Computed values

Formula	Symmetry	System	Functional	Remark	Result
PbAl2ZrO6	P-3m1	(11-20) facet, 6.9 Å thick layer	HSE06 hybrid DFT	-	ionisation energy 5.13 eV
SrCaAuP	Cm	-	HSE06 hybrid DFT	-	ΔEf -0.90 eV per atom
Hg3ZnS4	-	(010)-oriented slab, ≈8-Å-thick layer with the outermost S substituted by Te, indices in the ordered crystal's lattice basis	HSEsol	-	theoretical Eg^dir 1.625 eV
CsCl-type PdIn	-	vanadium-on-In substitution, substituted fraction x = 1/16	r2SCAN meta-GGA	-	cell length a 3.259 Å; mean dopant–neighbour distance over the 8 closest atoms 2.830 Å; relative variation of the volume per atom -0.639 %
Li2PbGeCl6	R3	Zn-on-Li substitution (Zn(Li)) (site 1 of 2), substituted fraction x = 1/6	HSE06 hybrid DFT	-	theoretical largest energy gap near the Fermi level 3.019 eV; theoretical occupied-unoccupied gap 1.120 eV; M_tot per cell 1 Bohr magnetons; largest atomic spin magnetic moment 0.390 Bohr magnetons
barium orthovanadate	R-3m	Lu-on-vanadium substitution (Lu(V)), substituted fraction x = 1/4	vdW-DF	-	M_tot per cell 0.001 Bohr magnetons; largest atomic spin magnetic moment 0.001 Bohr magnetons
Zr2Ta3C5	C2/m	N-on-C substitution (N(C)) (site 3 of 3), substituted fraction x = 1/15	DFT (PBEsol)	-	density of states N(E) averaged over approximately EF ± 0.4 eV 0.262 states/eV per atom
Hf3Zr4TiN8	Cm	neutral Zr vacancy (site 3 of 4), 48-atom cell, from the pure elements	TM	doubtful: it includes the strain energy of another functional's geometry	defect formation energy 3.19 eV